Simulation summary

We ran PBEsol on orthorhombic Zn2Cd2MgS5 in Imm2, #44 (under biaxial strain of +1% in the (001) plane, other dimensions fixed) and found that its lowest Γ-point phonon frequency excluding acoustic modes (imaginary reported as negative) is 45.16 1/cm.
We ran r2SCAN on PbCd2Te3 in Imm2 and found that its lowest Γ-point phonon frequency excluding acoustic modes (imaginary reported as negative) is 20.14 1/cm, its mean electronic dielectric constant ε∞ is 7.740 and its long-wavelength refractive index n∞ averaged over polarisation directions is 2.782.
When ScNb2Mn3 in P4/mmm (at 2 GPa) is calculated with MACE-MPA-0 (machine-learned potential), the lowest Γ-point phonon frequency excluding acoustic modes (imaginary reported as negative) is 87.23 1/cm.
We ran LDA on FeSi2 in P4/mmm (-2.4% biaxial strain in the (001) plane) and found that its lowest Γ-point phonon frequency excluding acoustic modes (imaginary reported as negative) is 242.3 1/cm.
When orthorhombic Ga3PAsBi in Imm2, #44 is calculated with PET-OMAD-S (machine-learned potential), the lowest Γ-point phonon frequency excluding acoustic modes (imaginary reported as negative) is 46.05 1/cm, the average lattice thermal conductivity at 300 K is 7.537 W m-1 K-1 and the average κL at 300 K (isotopically pure) is 7.597 W m-1 K-1.
We ran PBEsol on La2Ni8PtSi in Immm and found that its lowest Γ-point phonon frequency excluding acoustic modes (imaginary reported as negative) is 66.12 1/cm.
We ran PBEsol on orthorhombic B2NP in Pmn21, #31 (under uniaxial strain of -0.75% in the [010] direction) and found that its lowest Γ-point phonon frequency excluding acoustic modes (imaginary reported as negative) is 207.4 1/cm, its average lattice thermal conductivity at 300 K is 80.55 W m-1 K-1 and its average κL at 300 K (isotopically pure) is 85.48 W m-1 K-1.
We ran SevenNet-l3i5 (machine-learned potential) on Ti2Ru3Al in P4/mmm (+2.4% biaxial strain in the (001) plane) and found that its lowest Γ-point phonon frequency excluding acoustic modes (imaginary reported as negative) is 96.96 1/cm.